DFT results

Q: What does r2SCAN ΔSCF on r2SCAN+rVV10 geometries give for an O atom (bonded to C, and to La of the surface; one of 3 alike) of intact adsorbed Mo(CO)6 on bare h-La<sub>2</sub>O<sub>3</sub>(0001) (adsorbate coverage of 0.83 per nm²) (remark: its lab check passed, but had no case like this; the substrate's O line converged slowly; a bond of the surface opens; a little less sure, as it converged slowly)?
A: The ΔE<sub>B</sub>(O 1s) relative to the substrate line is 4.46 eV and the final-state (screening) contribution to the O 1s binding energy shift from the substrate line is 0.87 eV.

Task: estimate the r2SCAN ΔSCF on HSE06 geometries result for an O atom (bonded to 2 Ge at 1.74 to 1.80 Å with an angle of 167°; 1.8 Å from the defect's centre; 0.5 Å into the Ge from the interface) at a Ge dangling bond (backed by two Ge and one O) (charge -1; 0.3 Å into the Ge from the interface) in a stack of GeO2 on Ge(001) (remark: atoms' shifts narrowly missed their lab check; one small model of the interface).
Answer: O 1s CLS vs. the same atom with the defect absent -0.76 eV

Task: estimate the r2SCAN ΔSCF result for C on O's site next to La on Hf's site in monoclinic HfO2 [P21/c] (charge +3, on the O site with 3 Hf at 2.04 to 2.14 Å, atom: O with 2 Hf at 1.96 to 2.11 Å and 1 La at 2.39 Å, 2.4 Å from the defect) (remark: such values missed their lab check).
Answer: O 1s core-level shift relative to the same site in the perfect crystal 0.56 eV, O 1s core-level binding energy shift relative to the average over O sites in the perfect crystal 0.31 eV, initial-state O 1s binding-energy shift with respect to the corresponding site in the pristine crystal 0.65 eV and core-hole screening component of the oxygen 1s XPS chemical shift vs. the same crystallographic site in the defect-free crystal -0.09 eV

Task: estimate the HSE06 ΔSCF on r2SCAN geometries result for an O atom (neighbours Zn at 1.93 Å (which has 2 O), Zn at 1.95 Å (4 O), Zn at 1.98 Å (4 O), Zn at 2.04 Å (4 O); 2.88 Å from the defect) at an O vacancy holding one H (charge -1; as H on metal; the missing O was bonded to 1 Ga and 3 Zn; nearest metals Zn at 1.5 Å, Ga at 1.7 Å, Zn at 2.0 Å, Zn at 2.3 Å and Ga at 3.4 Å) in amorphous In-Ga-Zn-O (In:Ga:Zn = 1:3:6) (remark: not checked against measurements; a learned potential made the glass; metals trap two of the electrons, and in HSE06 such forms are almost never as stable as charge +1; without the cell's charged background, about 0.2 eV higher per unit of positive charge).
Answer: core-electron binding energy shift ΔCEBE of O 1s from the O mean in the defect-free film -0.95 eV

Task: estimate the LAK ΔSCF on r2SCAN geometries result for an O atom (neighbours Ga at 1.82 Å (which has 4 O), Ga at 1.83 Å (4 O), Ga at 2.08 Å (3 O); 3.13 Å from the defect) at an O vacancy holding one H (charge -1; as H on metal; the missing O was bonded to 4 Ga; nearest metals Ga at 1.4 Å, Ga at 1.8 Å, Ga at 2.3 Å, Ga at 2.5 Å and Ga at 3.3 Å) in amorphous ternary oxide containing indium and gallium in a mole ratio of 1 to 5 (remark: not checked against measurements; a learned potential made the glass; it may ionize in a larger cell; metals trap two of the electrons, and in HSE06 such forms are almost never as stable as charge +1; without the cell's charged background, about 0.2 eV higher per unit of positive charge).
Answer: core-electron binding energy shift ΔCEBE of O 1s from the O mean in the defect-free film -0.18 eV

Q: What does LAK ΔSCF on r2SCAN geometries give for an O atom (neighbours Zn at 1.83 Å (which has 3 O), Zn at 1.97 Å (5 O), In at 2.04 Å (4 O); 2.59 Å from the defect) at an O vacancy (charge +2; the missing O was bonded to 1 In and 3 Zn; nearest metals Zn at 1.9 Å, Zn at 2.3 Å, Zn at 2.4 Å, In at 2.5 Å and In at 3.3 Å) in amorphous ternary oxide containing indium and zinc in a mole ratio of 2 to 1 (remark: not checked against measurements; a learned potential made the glass; without the cell's charged background, about 0.2 eV higher per unit of positive charge)?
A: The core-electron binding energy shift ΔCEBE of O 1s from the O mean in the defect-free film is 0.17 eV.

Task: estimate the r2SCAN ΔSCF result for an O atom (neighbours Zn at 2.10 Å (which has 5 O), In at 2.19 Å (5 O), In at 2.21 Å (5 O), In at 2.48 Å (6 O), In at 2.53 Å (6 O)) in amorphous In-Ga-Zn-O (In:Ga:Zn = 2:1:3) (quenched structure 7, no defects) (remark: not checked against measurements; a learned potential made the glass).
Answer: core-electron binding energy shift ΔCEBE of O 1s from the O mean in the defect-free film -0.11 eV

Task: estimate the PBEsol ΔSCF on HSE06 geometries result for an O atom (bonded to 2 Si at 1.60 to 1.68 Å with an angle of 137°; 1.6 Å from the defect's centre; 0.2 Å into the Si from the interface) at a Si dangling bond (backed by two Si and one O) (charge +1; 1.1 Å into the Si from the interface) in a stack of HfSiO<sub>4</sub>/Si(001) (remark: atoms' shifts narrowly missed their lab check; one small model of the interface; includes this model's interface dipole).
Answer: O 1s XPS peak shift toward higher binding energy from the average position inside the amorphous HfSiO<sub>4</sub> before the defect is introduced 0.19 eV, O 1s ΔBE (initial-state part, ref. mean BE inside a-HfSiO<sub>4</sub> without the defect) 1.08 eV and final-state term in ΔE<sub>B</sub>(O 1s), taking the interior mean of the defect-free amorphous HfSiO<sub>4</sub> as zero -0.89 eV

Task: estimate the HSE06 ΔSCF on r2SCAN geometries result for an O atom (neighbours Ga at 1.77 Å (which has 4 O), Ga at 1.83 Å (4 O), Ga at 2.19 Å (6 O); 3.29 Å from the defect) at an O vacancy holding one H (charge +1; as H on metal; the missing O was bonded to 3 Ga; nearest metals Ga at 1.7 Å, Ga at 1.9 Å, Ga at 2.8 Å, Ga at 2.9 Å and Ga at 3.2 Å) in amorphous Ga2O3 (remark: not checked against measurements; a learned potential made the glass; without the cell's charged background, about 0.2 eV higher per unit of positive charge).
Answer: core-electron binding energy shift ΔCEBE of O 1s from the O mean in the defect-free film 0.19 eV

Q: What does HSE06 ΔSCF give for an O atom (bonded to 2 Hf at 1.92 to 1.95 Å with an angle of 131°; 5.0 Å from the defect's centre; 0.2 Å into the monoclinic HfO2 from the interface) at interstitial H (charge -1; 1.5 Å into the amorphous SiO2 from the interface) in a stack of interface model of monoclinic HfO<sub>2</sub>(001) on a-SiO<sub>2</sub> (remark: atoms' shifts narrowly missed their lab check; one small model of the interface; atoms move off their sites)?
A: The O 1s CLS vs. the same atom with the defect absent is -1.86 eV.

Task: estimate the HSE06 ΔSCF on r2SCAN geometries result for Zn<sub>Ti</sub> in anatase (titanium(IV) oxide) (charge 0, atom: O with 1 O at 1.52 Å and 2 Ti at 1.95 to 1.99 Å, 2.6 Å from the defect) (remark: such values missed their lab check; metastable, as the same atoms form a lower defect).
Answer: O 1s core-level shift (CLS) referenced to the ideal bulk crystal 2.67 eV

Task: estimate the HSE06 ΔSCF on r2SCAN geometries result for Mg on Si's site next to Zr on Si's site in α-quartz SiO2 [P3221] (charge -2, atom: O with 1 Zr at 1.84 Å and 1 Mg at 1.92 Å, 1.8 Å from the defect) (remark: such values missed their lab check).
Answer: O 1s core-level shift (CLS) referenced to the ideal bulk crystal -4.95 eV

Task: estimate the HSE06 ΔSCF on r2SCAN geometries result for an O atom (neighbours Ga at 1.84 Å (which has 4 O), In at 2.17 Å (5 O), In at 2.44 Å (6 O), In at 2.49 Å (5 O); 2.49 Å from the defect) at an O vacancy with one H 2.1 Å away (charge -1; as H on metal; the missing O was bonded to 1 In and 2 Ga; the metals nearest to the vacant site are Ga at 1.6 Å, Ga at 1.6 Å, In at 2.3 Å, Ga at 3.5 Å and Ga at 3.8 Å) in amorphous In-Ga-Zn-O (In:Ga:Zn = 2:3:1) (remark: not checked against measurements; a learned potential made the glass; metals trap two of the electrons, and in HSE06 such forms are almost never as stable as charge +1; without the cell's charged background, about 0.2 eV higher per unit of positive charge).
Answer: core-electron binding energy shift ΔCEBE of O 1s from the O mean in the defect-free film -0.37 eV

Q: What does LAK ΔSCF on r2SCAN geometries give for a random atom in amorphous In-Ga-Zn-O (In:Ga:Zn = 5:1:6) (non-defective) (remark: not checked against measurements; a learned potential made the glass)?
A: The average O 1s binding energy shift of 56 sites with respect to the O average in the defect-free film is -0.03 eV, the O 1s BE shift vs. the defect-free film's O mean (lowest of 56 sites) is -0.74 eV, the XPS binding-energy shift of O 1s from the oxygen average in the defect-free film (highest value among 56 sites) is 0.94 eV, the 1σ scatter in ΔE<sub>B</sub>(O 1s) over 56 sites is 0.31 eV, the average O 1s binding energy of the 3 sites bonded to 2 In and 1 Zn minus the average for O in the defect-free film is -0.38 eV and the average O 1s binding energy of the 11 sites bonded to 2 In and 2 Zn minus the average for O in the defect-free film is -0.04 eV.

Q: What does HSE06 ΔSCF give for an O atom (bonded to 3 Al at 1.81 to 1.95 Å; 2.6 Å from the defect's centre; 3.1 Å into the amorphous Al2O3 from the interface at the Ga face (0001) of GaN) at an O vacancy (charge 0; 1.1 Å into the amorphous Al2O3 from the interface at the Ga face (0001) of GaN) in a stack of Al<sub>2</sub>O<sub>3</sub>/GaN(0001) interface (remark: atoms' shifts narrowly missed their lab check; one small model of the interface; the glass has partly ordered)?
A: The O 1s XPS peak shift toward higher binding energy from the average position inside the amorphous Al<sub>2</sub>O<sub>3</sub> before the defect is introduced is -0.44 eV.

Q: What does LAK ΔSCF on r2SCAN geometries give for an added O atom (bonded to 1 Hf at 2.07 Å and 4 Ta at 2.16 to 2.64 Å; 0.9 Å outside the electrode's outer plane) at O on N's site (0.9 Å outside the electrode's outer plane) in a stack of sandwich of non-crystalline HfO<sub>2</sub> between TaN(001) slabs (oxygen content raised by 4.8 atoms per nm²) (remark: atoms' shifts narrowly missed their lab check; one small model of the interface; the stack has a lower, rebuilt form; the shift's zero is unsure by a few tenths of an eV)?
A: The O 1s CLS vs. the mean BE 3–5.5 Å from the metal in defect-free a-HfO<sub>2</sub> is -0.10 eV.

Q: What does PBEsol ΔSCF on r2SCAN+rVV10 geometries give for an O atom (in C5H7O2, which has no bond to the surface; bonded to C; accepting 3 H bonds from N; one of 2 alike) of reacted acetylacetone (enol) (split into C5H7O2 (with no bond to the surface) and H (on N)) on GaN(10-10) with coadsorbed NH<sub>2</sub> and H, one on each first-layer Ga and N atom, respectively (adsorbate coverage of 1.01 per nm²) (remark: not checked against measurements; other products may be lower)?
A: The core-level shift (CLS) of O 1s with respect to O bound to C in the free acetylacetone molecule is -2.34 eV.

Q: What does r2SCAN ΔSCF give for an O atom (neighbours Zn at 1.99 Å (which has 4 O), In at 2.11 Å (6 O), In at 2.12 Å (5 O); 3.23 Å from the defect) at an O vacancy (charge 0; the missing O was bonded to 3 In and 1 Zn; nearest metals In at 2.0 Å, In at 2.2 Å, In at 2.5 Å, Zn at 3.3 Å and In at 3.5 Å) in amorphous ternary oxide containing indium and zinc in a mole ratio of 5 to 1 (remark: not checked against measurements; a learned potential made the glass; it may ionize in a larger cell)?
A: The core-electron binding energy shift ΔCEBE of O 1s from the O mean in the defect-free film is -0.09 eV.

Task: estimate the LAK ΔSCF on r2SCAN geometries result for an O atom (neighbours Zn at 2.02 Å (which has 5 O), In at 2.18 Å (6 O), In at 2.25 Å (6 O), In at 2.25 Å (6 O)) in amorphous In-Ga-Zn-O (In:Ga:Zn = 3:1:1) (quenched structure 7, no defects) (remark: not checked against measurements; a learned potential made the glass).
Answer: core-electron binding energy shift ΔCEBE of O 1s from the O mean in the defect-free film -0.28 eV

Task: estimate the HSE06 ΔSCF result for an O atom (bonded to 4 Al at 1.83 to 1.98 Å; 2.4 Å from the defect's centre; 2.7 Å into the amorphous Al2O3 from the interface at the Ga face (0001) of Al0.25Ga0.75N) at an O vacancy with added F (charge +1; 0.8 Å into the amorphous Al2O3 from the interface at the Ga face (0001) of Al0.25Ga0.75N) in a stack of Al<sub>2</sub>O<sub>3</sub>/Al<sub>0.25</sub>Ga<sub>0.75</sub>N(0001) interface (remark: atoms' shifts narrowly missed their lab check; one small model of the interface; the glass has partly ordered).
Answer: O 1s CLS vs. the same atom with the defect absent 0.73 eV

Q: What does PBEsol ΔSCF on r2SCAN+rVV10 geometries give for an O atom (in C4H10O3P; bonded to H and P) of reacted BuPO3H2 (split into C4H10O3P (on Ti) and H (on Ti)) on clean TiN(100) slab (adsorbate coverage of 0.56 per nm²) (remark: not checked against measurements; other products may be lower; the hole is probably overscreened in this small cell)?
A: The core-level O 1s binding-energy shift (relative to O bonded to H and P in gaseous BuPO3H2, after adding the adsorbate-free surface's work function) is -4.18 eV.

Q: What does r2SCAN ΔSCF give for an O atom (neighbours Ga at 1.82 Å (which has 4 O), Ga at 1.85 Å (4 O)) in amorphous In-Ga-Zn-O (In:Ga:Zn = 1:4:1) (quenched structure 6, no defects) (remark: not checked against measurements; a learned potential made the glass)?
A: The core-electron binding energy shift ΔCEBE of O 1s from the O mean in the defect-free film is -0.17 eV.

Task: estimate the r2SCAN ΔSCF result for an O atom (neighbours Zn at 1.96 Å (which has 4 O), In at 2.10 Å (6 O), Zn at 2.14 Å (4 O), In at 2.20 Å (5 O)) in a-InGaZnO<sub>4</sub> model prepared by cooling at 3 K/ps (quenched structure 6, no defects) (remark: not checked against measurements; a learned potential made the glass).
Answer: core-electron binding energy shift ΔCEBE of O 1s from the O mean in the defect-free film -0.57 eV

Q: What does HSE06 ΔSCF on r2SCAN geometries give for the Y<sub>Al</sub>-Si<sub>Al</sub> associate in α-aluminum(III) oxide (charge -1, atom: O with 2 Al at 1.73 to 1.74 Å and 1 Y at 2.15 Å, 2.1 Å from the defect) (remark: such values missed their lab check)?
A: The O 1s core-level shift (CLS) referenced to the ideal bulk crystal is -2.20 eV.

Q: What does PBEsol ΔSCF on HSE06 geometries give for an O atom (bonded to 2 Si at 1.62 Å with an angle of 128°; 2.5 Å from the defect's centre; 3.6 Å into the amorphous SiO2 from the interface) at interstitial H (charge 0; spin moment 1 μB; 1.8 Å into the amorphous SiO2 from the interface) in a stack of SiO<sub>2</sub> on strained Si<sub>0.5</sub>Ge<sub>0.5</sub>(001) lattice-matched in plane to Si (remark: atoms' shifts narrowly missed their lab check; one small model of the interface; the alloy is an ordered stand-in; the mean of any spin-split line)?
A: The O 1s XPS peak shift toward higher binding energy from the average position inside the amorphous SiO<sub>2</sub> before the defect is introduced is -0.43 eV.

Q: What does HSE06 ΔSCF give for an O atom (bonded to 2 Hf at 2.00 to 2.26 Å and 2 Zr at 2.22 to 2.28 Å; 3.2 Å from the defect's centre; 2.4 Å into the orthorhombic Hf0.5Zr0.5O2 from the interface) at an O vacancy with added F (charge +1; 0.4 Å into the orthorhombic Hf0.5Zr0.5O2 from the interface) in a stack of orthorhombic Hf<sub>0.5</sub>Zr<sub>0.5</sub>O<sub>2</sub>(100)/amorphous SiO<sub>2</sub> stack (remark: atoms' shifts narrowly missed their lab check; one small model of the interface; the alloy is an ordered stand-in)?
A: The O 1s CLS vs. the same atom with the defect absent is 0.62 eV.

Task: estimate the LAK ΔSCF on r2SCAN geometries result for a hydroxyl's O at interstitial H (charge +1) in amorphous In-Ga-Zn-O (In:Ga:Zn = 2:2:1) (remark: a learned potential made the glass; without the cell's charged background, about 0.2 eV higher per unit of positive charge; some sites include a lasting rearrangement of the glass).
Answer: average O 1s binding energy shift of 33 sites with respect to the O average in the defect-free film 1.50 eV, O 1s BE shift vs. the defect-free film's O mean (lowest of 33 sites) 0.42 eV and XPS binding-energy shift of O 1s from the oxygen average in the defect-free film (highest value among 33 sites) 2.38 eV

Q: What does PBEsol ΔSCF on HSE06 geometries give for an O atom (bonded to 2 Si at 1.64 to 1.65 Å with an angle of 139°; 2.3 Å from the defect's centre; 2.6 Å into the amorphous SiO2 from the interface at the Ga face (0001) of GaN) at an O vacancy (charge 0; 0.7 Å into the amorphous SiO2 from the interface at the Ga face (0001) of GaN) in a stack of GaN/SiO<sub>2</sub> heterostructure formed on the polar surfaces of GaN (remark: atoms' shifts narrowly missed their lab check; one small model of the interface)?
A: The O 1s XPS peak shift toward higher binding energy from the average position inside the amorphous SiO<sub>2</sub> before the defect is introduced is -0.34 eV, the O 1s ΔBE (initial-state part, ref. mean BE inside a-SiO<sub>2</sub> without the defect) is 0.21 eV and the final-state term in ΔE<sub>B</sub>(O 1s), taking the interior mean of the defect-free amorphous SiO<sub>2</sub> as zero is -0.55 eV.

Task: estimate the r2SCAN ΔSCF on HSE06 geometries result for an O atom (bonded to 2 Zn at 1.88 Å and 1 In at 2.09 Å; 2.9 Å from the defect's centre; 1.2 Å into the amorphous InGaZnO4 from the interface) at an O vacancy with added H (charge +1; 0.1 Å into the amorphous SiO2 from the interface) in a stack of amorphous SiO2 on amorphous InGaZnO4 (model 2) (remark: atoms' shifts narrowly missed their lab check; one small model of the interface; includes a wider rearrangement of the stack).
Answer: O 1s XPS peak shift toward higher binding energy from the average position inside the amorphous InGaZnO<sub>4</sub> before the defect is introduced -0.23 eV

Q: What does PBEsol ΔSCF on HSE06 geometries give for an O atom (bonded to 1 H at 1.00 Å and 2 Ga at 1.80 to 2.00 Å; bonded to the added H; 2.4 Å into the amorphous InGaZnO4 from the interface) at an O vacancy with added 2 H (charge +4; 1.9 Å into the amorphous InGaZnO4 from the interface) in a stack of amorphous Al2O3 on amorphous InGaZnO4 (remark: atoms' shifts narrowly missed their lab check; one small model of the interface; includes a wider rearrangement of the stack; atoms move off their sites; the passivant doesn't stay bonded at the defect)?
A: The O 1s CLS vs. the same atom with the defect absent is 2.71 eV, the initial-state term of ΔE<sub>B</sub>(O 1s) relative to the same atom in the defect-free model is 2.37 eV and the final-state contribution to the O 1s core-level shift relative to the same atom without the defect is 0.34 eV.

Q: What does PBEsol ΔSCF on r2SCAN geometries give for the Zr<sub>In</sub>-Mg<sub>In</sub> associate in bixbyite diindium trioxide (charge 0, on the In site with 6 O at 2.18 Å and the In site with 6 O at 2.13 to 2.23 Å, atom: O with 2 In at 2.13 to 2.20 Å, 1 Zr at 2.14 Å and 1 Mg at 2.20 Å, 2.1 Å from the defect) (remark: such values missed their lab check)?
A: The O 1s core-level shift (CLS) referenced to the ideal bulk crystal is -0.11 eV.

Q: What does r2SCAN ΔSCF give for an O atom (of a hydroxyl; neighbours Ga at 1.89 Å (which has 4 O), In at 2.16 Å (5 O), In at 2.61 Å (6 O); H at 1.040 Å; 1.04 Å from the defect) at interstitial H (charge +1; as a hydroxyl; nearest metals Ga at 2.4 Å, Ga at 2.7 Å, In at 2.8 Å, In at 2.8 Å and In at 2.8 Å) in amorphous ternary oxide containing indium and gallium in a mole ratio of 1 to 1 (remark: a learned potential made the glass; without the cell's charged background, about 0.2 eV higher per unit of positive charge)?
A: The core-electron binding energy shift ΔCEBE of O 1s from the O mean in the defect-free film is 1.57 eV.